Crystal, Space group, System, Method, Remark, Result
SrCuSF, P4/nmm, "P substituting for S, 1 in 8", r²SCAN, -, lattice parameter along the a axis 3.938 Å; unit-cell edge length c 8.710 Å; mean dopant-site bond length (CN = 4) 2.304 Å; change in average atomic volume 0.692 %
Al4ZrTiO10, Amm2, "neutral Al vacancy (site 2 of 2), 48-atom cell", optB88-vdW, -, total spin moment ms of the cell 3 μB; max. atomic spin moment ms 0.671 μB
orthorhombic K2NaInSb2, "Cmce, #64", "neutral vacant Sb site (Va_Sb) (4-fold site), supercell size: 24 atoms", r²SCAN, -, calculated gap between the highest occupied and lowest unoccupied levels 0.000 eV
hexagonal YFe6Si6, "P6/mmm, #191", "(10-11) surface, 3.7 Å thick layer", r²SCAN, -, magnetization M 1.2 μ_B/atom
cubic calcium nitride fluoride (Ca2NF), "Fd-3m, #227", -, PET-MAD-S 1.6 (machine-learned potential), without LO-TO splitting, maximum zone-center phonon frequency (no LO-TO splitting) 537 cm-1
tetragonal MnFe3PtNi3, "P4mm, #99", "(110) surface, 9.2 Å thick layer", GGA-PBEsol, -, surface energy γ 2.4 J/m2
SnGeSi14C4, Pm, -, GFN1-xTB (tight binding), doubtful: this method may have relaxed the cell to another structure than the given one, average volume per atom 18 Å3/atom
SrPb2Te2Se, Immm, -, r²SCAN, -, ΘD (elastic) 188.9 K